Simulation summary

[DFT (r2SCAN)] MgLaSi2 (I41/amd), (110) surface, 6.0 Å film: work function Φ = 3.47 eV
[DFT (PBEsol)] In1 Sn1 Zr1 (Cmcm), (001) surface plane, 6.2 Å film: work function Φ = 4.05 eV
[HSE12s] Sc5PtIn4 (P4/mmm), (101) surface, 9.6 Å film: work function Φ = 3.54 eV
[DFT (r2SCAN)] Al2 Mg1 Pt5 (I4/mmm), (100) surface plane, 6.0 Å film: work function Φ = 4.84 eV
[r²SCAN+D3(BJ)] S1 Se3 Sn1 Ti1 (Cm), isolated sheet, 1 layer (remark: doubtful): work function Φ = 5.99 eV
[hybrid DFT (HSE06)] Fe1 Ni1 Pd1 Pt1 (I-4m2), (100) surface plane, 7.6 Å film: work function Φ = 4.64 eV
[DFT (r2SCAN)] C2 Ta3 (R-3c), (10-11) surface plane, 4.5 Å film: work function Φ = 3.71 eV
[HSEsol] Cu1 In3 (P2_1/m), (010) surface plane, 15.8 Å film: work function Φ = 4.18 eV
[DFT (r2SCAN)] ZrCu2Ga (Fm-3m), (110) surface, 4.3 Å film: work function Φ = 4.23 eV
[DFT (PBEsol)] LaYPS (R3m), (11-20) surface, 8.1 Å film: work function Φ = 3.00 eV
[DFT (PBEsol)] Ag3Zn3Al2 (C2/m), (010) surface, 11.4 Å film: work function Φ = 4.52 eV
[r²SCAN+rVV10] Hf3Fe2Cu (P4/mmm), (110) surface, 8.7 Å film: work function Φ = 4.29 eV
[WC] orthorhombic ruthenium diboride, (100) surface plane, 8.6 Å film: work function Φ = 5.11 eV
[DFT (PBEsol)] Rh3 Ru1 (I4/mmm), (100) surface plane, 5.7 Å film: work function Φ = 5.05 eV
[DFT (PBEsol)] Ca1 Cu1 La1 Ni1 (Amm2), (110) surface plane, 4.3 Å film: work function Φ = 2.68 eV
[DFT (PBEsol)] Ag3ZnIn8 (Pm-3m), (111) surface, 3.8 Å film: work function Φ = 4.07 eV
[DFT (LDA)] In1 Sc1 Y1 Zn1 (F-43m), (110) surface plane, 5.0 Å film: work function Φ = 3.65 eV
[r²SCAN+SOC] ordered W0.25Mo0.75 (Fm-3m), (110) surface plane, 4.4 Å film: work function Φ = 4.42 eV
[DFT (r2SCAN)] Ta2Ru5As (Pbam), (100) surface, 8.1 Å film: work function Φ = 4.25 eV
[DFT (r2SCAN)] Hf1 P2 Y1 (R-3m), (11-20) surface plane, 7.6 Å film: work function Φ = 3.65 eV
[vdW-DF2] Au1 Pd3 Zn4 (P4/mmm), (110) surface plane, 6.1 Å film: work function Φ = 4.41 eV
[HSE03] Mo1 W2 (I4/mmm), (100) surface plane, 11.0 Å film: work function Φ = 3.95 eV
[rev-vdW-DF2] neptunyl fluoride (R-3m), isolated sheet, 1 layer (remark: doubtful): work function Φ = 7.30 eV
[BEEF-vdW] Au2 Bi1 Mg1 (P4/mmm), (110) surface plane, 7.3 Å film: work function Φ = 4.35 eV